First-principles data

Formula & Case & Theory & Remark & Result \\
\hline
gas-phase silylation reaction PtCl2(CO)2 + SiH2Cl2 → Pt(SiHCl2)Cl(CO)2 + HCl & - & transition-state theory with Eckart tunneling on r2SCAN-D4//ωB97X-D3(BJ) & not checked against measurements; a lower saddle may exist & log10 of the high-pressure-limit rate constant (cm³ molecule⁻¹ s⁻¹) at 100 °C -30.7; log10 of the high-pressure-limit rate constant (cm³ molecule⁻¹ s⁻¹) at 200 °C -27.4; log10 of the high-pressure-limit rate constant (cm³ molecule⁻¹ s⁻¹) at 300 °C -25.2; log10 of the high-pressure-limit rate constant (cm³ molecule⁻¹ s⁻¹) at 400 °C -23.7 \\
formation of SiH$_2$(CH$_3$)(N(CH$_3$)$_2$) and AlH(CH$_3$)$_2$ from SiH$_3$N(CH$_3$)$_2$ and Al(CH$_3$)$_3$ by gas-phase ligand exchange & - & transition-state theory with Eckart tunneling on ωB97M-V//ωB97X-D3(BJ) & not checked against measurements & log10 of the high-pressure-limit rate constant (cm³ molecule⁻¹ s⁻¹) at 100 °C -24.1; log10 of the high-pressure-limit rate constant (cm³ molecule⁻¹ s⁻¹) at 200 °C -22.3; log10 of the high-pressure-limit rate constant (cm³ molecule⁻¹ s⁻¹) at 300 °C -21.2; log10 of the high-pressure-limit rate constant (cm³ molecule⁻¹ s⁻¹) at 400 °C -20.3 \\
gas-phase CH$_3$OH oxidative addition to the (acac)Rh fragment giving (acac)RhH(CH$_3$O) & acac: acetylacetonate & transition-state theory with Eckart tunneling on r2SCAN-D4//ωB97X-D3(BJ) & the same calculation in ωB97M-V missed its lab check on rates; a ground state's spin is unsure; needs a change of spin, so may be far slower; may be far slower at low pressure & common logarithm of the limiting high-pressure second-order rate constant in cm³/(molecule·s) at 100 °C via the singlet pathway -9.4; common logarithm of the limiting high-pressure second-order rate constant in cm³/(molecule·s) at 200 °C via the singlet pathway -9.3; common logarithm of the limiting high-pressure second-order rate constant in cm³/(molecule·s) at 300 °C via the singlet pathway -9.6; common logarithm of the limiting high-pressure second-order rate constant in cm³/(molecule·s) at 400 °C via the singlet pathway -10.1 \\
gas-phase ligand-exchange reaction Ni(CH2CHCH2)2 + AlCl3 → Ni(CH2CHCH2)Cl + Al(CH2CHCH2)Cl2 & - & transition-state theory with Eckart tunneling on ωB97M-V//ωB97X-D3(BJ) & not checked against measurements; in ωB97M-V at 300 °C it's limited by the products' separation, so only an upper bound; a lower saddle may exist; overstated, as the saddle lies below the reactants & log10 of the high-pressure-limit rate constant (cm³ molecule⁻¹ s⁻¹) at 100 °C -22.4; log10 of the high-pressure-limit rate constant (cm³ molecule⁻¹ s⁻¹) at 200 °C -19.1; log10 of the high-pressure-limit rate constant (cm³ molecule⁻¹ s⁻¹) at 300 °C -17.1; log10 of the high-pressure-limit rate constant (cm³ molecule⁻¹ s⁻¹) at 400 °C -15.6 \\